Calculated properties

1. B2 FeTi: phonons alone in PBEsol, at 300 K electron mean free path λ (300 K) 33.4 nm